Simulation summary

Q: What does G0W0 from r2SCAN + r2SCAN relaxation energies give for Cr replacing Ta in orthorhombic tritantalum pentanitride (on the 8f site with 6 N neighbours at a mean 2.09 Å) (remark: less sure for a partly filled d or f shell; a charge may not be stable; not converged with the cell's size; not checked against measurements)?
A: The E(+1/0) - E_VBM is 0.72 eV.

Task: estimate the r2SCAN+rVV10 with spin–orbit coupling result for 2N_S (adjacent sites, opposite S planes) in freestanding 1L 2H-WS2 (remark: such values missed their lab check).
Answer: E(0/−1) - E_VBM 0.89 eV, E_CBM - E(0/−1) 0.82 eV, position of the 0/-1 defect transition level relative to E_vac -4.83 eV, E(−1/−2) - E_VBM 1.68 eV, E_CBM - E(−1/−2) 0.03 eV and position of the -1/-2 defect transition level relative to E_vac -4.04 eV

Q: What does DFT-r2SCAN give for the complex formed by P replacing Si and H at an interstitial site in 4H-carborundum (on the hexagonal site of Si, net spin 1 μB at charge +1 and 0 μB at charge 0, in a metastable form at charge 0) (remark: one charge is never the lowest (negative U); this method missed its lab check)?
A: The E(+1/0) - E_VBM is 1.08 eV and the E_CBM - E(+1/0) is 1.53 eV.

Task: estimate the DD-RSH-CAM result for Ru replacing Mo in hexagonal molybdenum(IV) telluride (remark: less sure for a partly filled d or f shell).
Answer: E(+1/0) - E_VBM 0.39 eV and E_CBM - E(+1/0) 0.75 eV

Q: What does r2SCAN with HSE06 band edges give for F replacing O in low quartz (silicon(IV) oxide) (remark: the host's gap may be too narrow; the carriers probably lie mostly on the host's atoms; this method missed its lab check)?
A: The E(+1/−1) - E_VBM is 5.24 eV and the E_CBM - E(+1/−1) is 2.55 eV.

Q: What does HISS give for B on Si's site next to interstitial H in beta-Si3N4 (P63/m) (net spin 0 μB at charge 0 and 1 μB at charge -1, in a metastable form at charge 0) (remark: one charge is never the lowest (negative U); this method missed its lab check)?
A: The E(0/−1) - E_VBM is 5.34 eV and the E_CBM - E(0/−1) is 1.28 eV.

Task: estimate the G0W0 from r2SCAN + r2SCAN+rVV10 relaxation energies result for Be on W's site in 2H-WSe2 (P63/mmc) (remark: a lower state may be missing; not converged with the cell's size; not checked against measurements).
Answer: E(0/−1) - E_VBM 0.48 eV

Task: estimate the DFT-HSE06 result for interstitial Zn in Si2ON2 (Cmc21) (remark: a lower state may be missing; the host's gap may be too narrow; this method missed its lab check).
Answer: E(+2/+1) - E_VBM 3.00 eV, E_CBM - E(+2/+1) 3.60 eV, E(+1/0) - E_VBM 3.45 eV, E_CBM - E(+1/0) 3.14 eV, E(0/−2) - E_VBM 5.77 eV and E_CBM - E(0/−2) 0.83 eV

Q: What does r2SCAN with HSE06 band edges give for Ti at an interstitial site in ferroelectric orthorhombic hafnium(IV) oxide (remark: a lower state may be missing; less sure for a partly filled d or f shell; a charge may not be stable; the host's gap may be too narrow)?
A: The E(+2/+1) - E_VBM is 4.21 eV, the E_CBM - E(+2/+1) is 1.87 eV, the E(+1/0) - E_VBM is 4.43 eV and the E_CBM - E(+1/0) is 1.65 eV.

Q: What does DFT-r2SCAN give for the complex formed by N replacing O and H at an interstitial site in sapphire (aluminum(III) oxide) (in its lowest form at each charge) (remark: not checked against measurements)?
A: The E(+1/0) - E_VBM is 0.36 eV, the pressure coefficient of the energy separation from the VBM up to the (+1/0) level is -7 meV/GPa and the pressure dependence of the (+1/0) level depth below E_C, d(E_C − E_T)/dP is 56 meV/GPa.

Task: estimate the DFT-HSE06 result for Sb substitutional at the Se site of freestanding single-layer 1T-PtSe2 (remark: a charge is only barely stable; such values missed their lab check).
Answer: E(+1/0) - E_VBM 0.09 eV, E_CBM - E(+1/0) 1.89 eV and position of the +1/0 defect transition level relative to E_vac -6.04 eV

Task: estimate the DFT-HSE06 result for Au at an interstitial site in bixbyite yttrium sesquioxide (remark: a lower state may be missing; spin-orbit coupling matters here, and is left out; the carriers may be the host's own; less sure for a partly filled d or f shell; the host's gap may be too narrow; this method missed its lab check).
Answer: E(+3/+1) - E_VBM 1.21 eV and E_CBM - E(+3/+1) 4.45 eV